Calculated properties

InGeS3 in C2/m (-2% biaxial strain in the (001) plane) was studied in TASK, where its computed minimum direct band gap equals 2.014 eV.
Within HSE06, Cs3TlF4 in R3m (+1% biaxial strain in the (0001) plane) is found to have a computed bandgap of 5.19 eV.
Within BEEF-vdW, In3ZnPTe3Se in P1, No. 1 is found to have a CBM effective mass of 0.08 m_0.
Within r2SCAN, ZrPdAl in P63/mmc (on the lattice of ZrNiAl) is found to have a phonon-limited basal-plane resistivity at 300 K of 33.63 μΩ-cm, a c-axis electron-phonon resistivity at 300 K of 16.48 μΩ-cm, a λ of 0.490 and a 300 K electron mean free path of 6.089 nm.
Within MACE-MPA-0 (machine-learned potential), Zn2GeTe4 in I-42m, No. 121 is found to have a formation energy per atom of -0.28 eV/atom.
Al2Rh3Y in P6/mmm, No. 191 was studied in PET-OMat-S (machine-learned potential), where its K_0 equals 142 GPa.
AlNiFeTi in F-43m, No. 216 ((001) in-plane biaxial strain of +4.5%) was studied in r2SCAN, where its mass per unit volume equals 5.996 g/cm^3, its mean nearest-neighbour distance equals 2.576 Å, its shortest Al nearest-neighbour distance equals 2.576 Å, its first-shell Al bond distance (max.) equals 2.576 Å and its lattice strain perpendicular to the (001) planes equals -3.457 %.
Within r2SCAN, ordered YSb0.75As0.25 in Pm-3m, No. 221 is found to have a mean atomic volume of 28.7 Å^3/atom.
CoIrGe4 in P4/mmm, No. 123 was studied in LDA, where its computed bandgap equals 0.00 eV.
ordered Sc0.6In0.4N in Immm, No. 71 was studied in LDA, where its mean atomic volume equals 11.4 Å^3/atom.
Experiment gives Ta2Si (I4/mcm) a formation enthalpy of -127 kJ/mol (298 K). Within RPA@r²SCAN, Ta2Si in P63/mmc, No. 194 is found to have a formation energy per atom of -0.19 eV/atom.
Zr3NiCu2Al3 in P-62m was studied in rMS-RPBEl, where its formation energy per atom equals -0.56 eV/atom.